Calculated properties

| compound | space group | method | remark | result |
|---|---|---|---|---|
| ZnMnAl4Se8 | C2 | r²SCAN and HSE06 | signs depend on the cell's orientation | piezoelectric stress constant (e14) 0.00 C m⁻²; piezoelectric stress constant (e16) -0.09 C m⁻²; piezoelectric stress constant (e21) -0.11 C m⁻²; piezoelectric stress constant (e22) 0.00 C m⁻²; piezoelectric stress constant (e23) 0.11 C m⁻²; piezoelectric stress constant (e25) -0.01 C m⁻² |
| Co3Fe(PO4)4 | Pm | r²SCAN+U and HSE06 | signs depend on the cell's orientation | piezoelectric stress constant (e11) 0.15 C m⁻²; piezoelectric stress constant (e12) 0.00 C m⁻²; piezoelectric stress constant (e13) 0.01 C m⁻²; piezoelectric stress constant (e15) 0.08 C m⁻²; piezoelectric stress constant (e24) -0.10 C m⁻²; piezoelectric stress constant (e26) -0.06 C m⁻² |
| Ga2Te2Se | Cc | r²SCAN+rVV10 and r²SCAN | signs depend on the cell's orientation | piezoelectric stress constant (e11) 0.19 C m⁻²; piezoelectric stress constant (e12) 0.12 C m⁻²; piezoelectric stress constant (e13) -0.10 C m⁻²; piezoelectric stress constant (e15) 0.05 C m⁻²; piezoelectric stress constant (e24) 0.13 C m⁻²; piezoelectric stress constant (e26) -0.04 C m⁻² |
| Mg4B6O13 | I-43m | DFT (r2SCAN) | signs depend on the cell's orientation | piezoelectric stress constant (e14) 0.12 C m⁻² |
| Rb3SmP2S8 | P21 | r²SCAN+rVV10 and r²SCAN | signs depend on the cell's orientation | piezoelectric stress constant (e14) 0.00 C m⁻²; piezoelectric stress constant (e16) 0.01 C m⁻²; piezoelectric stress constant (e21) -0.05 C m⁻²; piezoelectric stress constant (e22) -0.17 C m⁻²; piezoelectric stress constant (e23) 0.06 C m⁻²; piezoelectric stress constant (e25) -0.04 C m⁻² |
| Na2Ga2GeSe6 | Fdd2 | r²SCAN+rVV10 and r²SCAN | signs depend on the cell's orientation | piezoelectric stress constant (e15) 0.13 C m⁻²; piezoelectric stress constant (e24) -0.55 C m⁻²; piezoelectric stress constant (e31) 0.03 C m⁻²; piezoelectric stress constant (e32) -0.15 C m⁻²; piezoelectric stress constant (e33) 0.14 C m⁻² |
| CaAl2Si6O16 | P1 | DFT (r2SCAN) | signs depend on the cell's orientation | piezoelectric stress constant (e31) 0.13 C m⁻²; piezoelectric stress constant (e32) 0.19 C m⁻²; piezoelectric stress constant (e33) 0.01 C m⁻²; piezoelectric stress constant (e34) 0.01 C m⁻²; piezoelectric stress constant (e35) 0.10 C m⁻²; piezoelectric stress constant (e36) 0.07 C m⁻² |
| AlPSe3S | P1 | r²SCAN+rVV10 and r²SCAN | signs depend on the cell's orientation | piezoelectric stress constant (e21) -0.04 C m⁻²; piezoelectric stress constant (e22) 0.02 C m⁻²; piezoelectric stress constant (e23) -0.01 C m⁻²; piezoelectric stress constant (e24) 0.03 C m⁻²; piezoelectric stress constant (e25) -0.04 C m⁻²; piezoelectric stress constant (e26) 0.01 C m⁻² |